Computed values

Within Boltzmann equation in r2SCAN, CdMoN2 (space group P63/mmc) is found to have a share of the lattice thermal conductivity that is tunnelling between modes at 300 K by the Boltzmann equation in r2SCAN of 0.99 % and a mean width of the phonons, as a share of their frequency, at 300 K by the Boltzmann equation in r2SCAN of 1.23 %.
Hf2InN (space group P6_3/mmc) was studied in Boltzmann equation in r2SCAN, where its share of the lattice thermal conductivity that is tunnelling between modes at 300 K by the Boltzmann equation in r2SCAN equals 0.48 % and its mean width of the phonons, as a share of their frequency, at 300 K by the Boltzmann equation in r2SCAN equals 0.75 %.
Sr2Bi2S5 (space group P-3m1) was studied in Boltzmann equation in r2SCAN+rVV10, where its share of the lattice thermal conductivity that is tunnelling between modes at 300 K by the Boltzmann equation in r2SCAN equals 7.63 %, its ratio of the best direction's lattice thermal conductivity to the worst's at 300 K by the Boltzmann equation in r2SCAN equals 3.47, its lattice thermal conductivity in r2SCAN with dispersion forces at 300 K in the worst direction equals 0.94 W/(m K), its mean width of the phonons, as a share of their frequency, in r2SCAN with dispersion forces at 300 K equals 3.3 % and its mean lattice thermal conductivity at 300 K by the Boltzmann equation in r2SCAN equals 2.48 W/(m K).
Within Boltzmann equation in r2SCAN+rVV10, In2SnSe (space group I-42d) is found to have a share of the lattice thermal conductivity that is tunnelling between modes at 300 K by the Boltzmann equation in r2SCAN of 2.81 % and a mean width of the phonons, as a share of their frequency, at 300 K by the Boltzmann equation in r2SCAN of 2.10 %.
Within Boltzmann equation in r2SCAN, ordered MgSn0.5Ge0.5N2 (space group Pmn2_1) is found to have a share of the lattice thermal conductivity that is tunnelling between modes at 300 K by the Boltzmann equation in r2SCAN of 0.33 %, a ratio of the best direction's lattice thermal conductivity to the worst's at 300 K by the Boltzmann equation in r2SCAN of 1.40, a lattice thermal conductivity in its worst direction at 300 K by the Boltzmann equation in r2SCAN of 42.19 W/(m K), a mean width of the phonons, as a share of their frequency, at 300 K by the Boltzmann equation in r2SCAN of 0.39 % and a mean lattice thermal conductivity at 300 K by the Boltzmann equation in r2SCAN of 51.97 W/(m K).
Al4Bi3As (space group P-43m) was studied in Boltzmann equation in r2SCAN+rVV10, where its share of the lattice thermal conductivity that is tunnelling between modes at 300 K by the Boltzmann equation in r2SCAN equals 1.00 %, its ratio of the best direction's lattice thermal conductivity to the worst's at 300 K by the Boltzmann equation in r2SCAN equals 1.00, its lattice thermal conductivity in its worst direction at 300 K by the Boltzmann equation in r2SCAN equals 17.81 W/(m K), its mean width of the phonons, as a share of their frequency, at 300 K by the Boltzmann equation in r2SCAN equals 0.30 % and its mean lattice thermal conductivity at 300 K by the Boltzmann equation in r2SCAN equals 17.81 W/(m K).
Within Boltzmann equation in r2SCAN+rVV10, silicon diselenide (SiSe2) (space group P-3m1) is found to have a share of the lattice thermal conductivity that is tunnelling between modes at 300 K by the Boltzmann equation in r2SCAN of 0.69 %, a ratio of the best direction's lattice thermal conductivity to the worst's at 300 K by the Boltzmann equation in r2SCAN of 8.88, a lattice thermal conductivity in r2SCAN with dispersion forces at 300 K in the worst direction of 2.177 W/(m K), a mean width of the phonons, as a share of their frequency, in r2SCAN with dispersion forces at 300 K of 2.4 % and a mean lattice thermal conductivity at 300 K by the Boltzmann equation in r2SCAN of 13.62 W/(m K).
rhombohedral lanthanum gallate was studied in Boltzmann equation in r2SCAN, where its share of the lattice thermal conductivity that is tunnelling between modes at 300 K by the Boltzmann equation in r2SCAN equals 15.49 %, its ratio of the best direction's lattice thermal conductivity to the worst's at 300 K by the Boltzmann equation in r2SCAN equals 1.32, its lattice thermal conductivity in its worst direction at 300 K by the Boltzmann equation in r2SCAN equals 3.11 W/(m K), its mean width of the phonons, as a share of their frequency, at 300 K by the Boltzmann equation in r2SCAN equals 3.75 %, its mean lattice thermal conductivity at 300 K by the Boltzmann equation in r2SCAN equals 3.44 W/(m K) and its mean lattice thermal conductivity in r2SCAN at 300 K in grains of 20 nm equals 2.63 W/(m K).
InSb3Se6 (space group P21/m) was studied in Boltzmann equation in r2SCAN+rVV10, where its share of the lattice thermal conductivity that is tunnelling between modes at 300 K by the Boltzmann equation in r2SCAN equals 17.12 %, its mean width of the phonons, as a share of their frequency, at 300 K by the Boltzmann equation in r2SCAN equals 4.15 % and its mean lattice thermal conductivity at 300 K by the Boltzmann equation in r2SCAN equals 1.05 W/(m K).
Within Boltzmann equation in r2SCAN, ordered Mg0.5Hg0.5SiAs2 (space group I-4) is found to have a share of the lattice thermal conductivity that is tunnelling between modes at 300 K by the Boltzmann equation in r2SCAN of 2.47 %, a ratio of the best direction's lattice thermal conductivity to the worst's at 300 K by the Boltzmann equation in r2SCAN of 1.25, a lattice thermal conductivity in its worst direction at 300 K by the Boltzmann equation in r2SCAN of 3.07 W/(m K), a mean width of the phonons, as a share of their frequency, at 300 K by the Boltzmann equation in r2SCAN of 1.38 %, a mean lattice thermal conductivity at 300 K by the Boltzmann equation in r2SCAN of 3.59 W/(m K) and a mean lattice thermal conductivity in r2SCAN at 300 K in grains of 50 nm of 1.7 W/(m K).
Within Boltzmann equation in r2SCAN, Cu2ZnSnSeS3 (space group Cm) is found to have a share of the lattice thermal conductivity that is tunnelling between modes at 300 K by the Boltzmann equation in r2SCAN of 1.47 %, a ratio of the best direction's lattice thermal conductivity to the worst's at 300 K by the Boltzmann equation in r2SCAN of 1.28, a lattice thermal conductivity in its worst direction at 300 K by the Boltzmann equation in r2SCAN of 7.06 W/(m K), a mean width of the phonons, as a share of their frequency, at 300 K by the Boltzmann equation in r2SCAN of 2.42 % and a mean lattice thermal conductivity in r2SCAN at 300 K of 7.92 W/(m K).
Mn3WO6 (space group R-3) was studied in Boltzmann equation in r2SCAN, where its share of the lattice thermal conductivity that is tunnelling between modes at 300 K by the Boltzmann equation in r2SCAN equals 37.11 % and its mean width of the phonons, as a share of their frequency, in r2SCAN at 300 K equals 6.9 %.
Within Boltzmann equation in r2SCAN, ZnBe2Te3 (space group Cc) is found to have a share of the lattice thermal conductivity that is tunnelling between modes at 300 K by the Boltzmann equation in r2SCAN of 0.58 %, a ratio of the best direction's lattice thermal conductivity to the worst's at 300 K by the Boltzmann equation in r2SCAN of 1.16, a lattice thermal conductivity in its worst direction at 300 K by the Boltzmann equation in r2SCAN of 16.06 W/(m K), a mean width of the phonons, as a share of their frequency, at 300 K by the Boltzmann equation in r2SCAN of 0.53 % and a mean lattice thermal conductivity in r2SCAN at 300 K of 17.5 W/(m K).
Within Boltzmann equation in r2SCAN, SrZn2O3 (space group Immm) is found to have a share of the lattice thermal conductivity that is tunnelling between modes at 300 K by the Boltzmann equation in r2SCAN of 9.72 %, a ratio of the best direction's lattice thermal conductivity to the worst's at 300 K by the Boltzmann equation in r2SCAN of 1.21, a lattice thermal conductivity in its worst direction at 300 K by the Boltzmann equation in r2SCAN of 4.13 W/(m K), a mean width of the phonons, as a share of their frequency, at 300 K by the Boltzmann equation in r2SCAN of 4.98 % and a mean lattice thermal conductivity in r2SCAN at 300 K of 4.55 W/(m K).
ordered BeTe0.5S0.5 (space group I-42d) was studied in Boltzmann equation in r2SCAN, where its share of the lattice thermal conductivity that is tunnelling between modes at 300 K by the Boltzmann equation in r2SCAN equals 0.46 %, its ratio of the best direction's lattice thermal conductivity to the worst's at 300 K by the Boltzmann equation in r2SCAN equals 1.13, its lattice thermal conductivity in its worst direction at 300 K by the Boltzmann equation in r2SCAN equals 30.74 W/(m K), its mean width of the phonons, as a share of their frequency, at 300 K by the Boltzmann equation in r2SCAN equals 0.42 % and its mean lattice thermal conductivity in r2SCAN at 300 K equals 32.0 W/(m K).
Within Boltzmann equation in r2SCAN, Ruddlesden-Popper Ba2ZrO4 is found to have a share of the lattice thermal conductivity that is tunnelling between modes at 300 K by the Boltzmann equation in r2SCAN of 8.31 %, a ratio of the best direction's lattice thermal conductivity to the worst's at 300 K by the Boltzmann equation in r2SCAN of 1.34, a lattice thermal conductivity in its worst direction at 300 K by the Boltzmann equation in r2SCAN of 2.95 W/(m K), a mean width of the phonons, as a share of their frequency, at 300 K by the Boltzmann equation in r2SCAN of 4.47 % and a mean lattice thermal conductivity in r2SCAN at 300 K of 3.61 W/(m K).